Compound  Space group  Case  Functional  Result
monoclinic tungsten aluminum oxide WAlO4  C2/m, No. 12  +4.5% shear strain between [100] and [010]  PET-MAD-S 1.6+D3(BJ) (machine-learned potential)  lowest optical-branch frequency at the BZ center (negative for an imaginary mode) 158.7 cm⁻¹
orthorhombic NiPdAg4 intermetallic  Pmmm, No. 47  -  HSE06  lowest optical-branch frequency at the BZ center (negative for an imaginary mode) 53.97 cm⁻¹
monoclinic magnesium phosphide MgP4  P2_1/c, No. 14  at 5 GPa  PBEsol  lowest optical-branch frequency at the BZ center (negative for an imaginary mode) 119.2 cm⁻¹; κ_l,avg (300 K) 10.58 W/mK; average κ_L at 300 K (isotopically pure) 10.68 W/mK
trigonal AsSeCl  P3m1, No. 156  -  PET-MAD-S 1.6+D3(BJ) (machine-learned potential)  lowest optical-branch frequency at the BZ center (negative for an imaginary mode) 97.44 cm⁻¹
tetragonal sodium barium niobium oxide NaBaNb2O6  P4/mmm, No. 123  -  SevenNet-0 (machine-learned potential)  lowest optical-branch frequency at the BZ center (negative for an imaginary mode) 58.53 cm⁻¹
hexagonal YSi2  -  -  PBEsol  lowest optical-branch frequency at the BZ center (negative for an imaginary mode) 139.3 cm⁻¹
orthorhombic rubidium barium tantalum oxide RbBa2TaO5  Immm, No. 71  -  r2SCAN  lowest optical-branch frequency at the BZ center (negative for an imaginary mode) 57.13 cm⁻¹; average electronic part of the relative permittivity 3.858; long-wavelength refractive index n_∞ averaged over polarisation directions 1.964
orthorhombic CrNi2 intermetallic  Cmcm, No. 63  on the lattice of WNi2  r2SCAN  lowest optical-branch frequency at the BZ center (negative for an imaginary mode) 84.82 cm⁻¹